Computed values

1. ZrRuSi [Cc], neutral Ru-on-Zr antisite (11-fold site), 36-atom cell: optB88-vdW (remark: doubtful: the average over energy may be far from the value at the Fermi level itself, and can even change the other way) average DOS within approximately ±0.4 eV of the Fermi level 0.467 states/eV per atom
2. Ti2CoGa3(10-10) [P63/mmc], 13.0 Å thick film: HISS (remark: doubtful: it includes the strain energy of another functional's geometry) surface energy σ 1.58 J/m²
3. NaLiSiH6 [P312], neutral sodium-on-silicon antisite, 72-atom supercell, referenced to the pure elements: vdW-DF-cx (remark: doubtful: it includes the strain energy of another functional's geometry) formation enthalpy 6.20 eV
4. Sr5MgIn4(110) [P4/mmm], 8.6 Å thick film: r2SCAN avg. NN distance rNN 3.476 Å, distance between the top and bottom atomic planes of the slab 5.872 Å, separation of the closest pair of atoms 3.431 Å
5. Cs3Ca3SeI8 [P1], pair arrangement: intermediate: r2SCANh calculated max. energy gap near EF 2.863 eV, calculated HOMO-LUMO gap 2.863 eV
6. CaMg5Se6 [C2/m]: PET-MAD-S 1.6 (machine-learned potential) E_form -1.60 eV atom⁻¹
7. ScVPd14 [P4/mmm], neutral Sc-on-Pd antisite (site 3 of 5), 32-atom cell: PBEsol average DOS within approximately ±0.4 eV of the Fermi level 1.002 states/eV per atom, spin polarization near EF 4.77 %, net spin magnetization integrated over the cell 1.092 μ_B, maximum spin magnetic moment on a single atom 0.493 μ_B
8. IrIn2O6 [Pnnm]: r2SCAN+D3(BJ)-ATM E_form -1.25 eV atom⁻¹
9. V7Fe6 [R-3m], (10-11) surface, 4.0 Å film: r2SCAN (remark: doubtful) surface energy σ 2.68 J/m²
10. Ru6TaMo5Ni4 [Fmm2]: HSE06 (remark: doubtful: it includes the strain energy of another functional's geometry) E_mix (ref. Ru3Mo3Ni2 and Ru3Ta3Ni2, both P4mm) -6.952 meV/atom
11. MgCd5ZnTe7 [R3m], substitutional selenium impurity at the tellurium site (site 5 of 7), substituted fraction x = 1/21: PBEsol substitutional energy -0.43 eV
12. HfTeSe4, nanosheet: HSE06 CBM depth below vacuum 4.42 eV
13. ZrMo3S5Te3 [P3m1]: r2SCAN+D3(BJ) a-axis length 3.347 Å, c 26.20 Å
14. MoPt2-type WPt2, substitutional magnesium impurity at the tungsten site, substituted fraction x = 1/9: r2SCAN+D3(BJ) substitutional energy -0.65 eV
15. Mg3ZnO4 [Cm], (010) surface, 4.9 Å film: PBEsol surface energy σ 1.37 J/m²
16. TaWMo2(010) [Imm2], 6.7 Å thick film: HISS average DOS within approximately ±0.2 eV of the Fermi level 0.758 states/eV per atom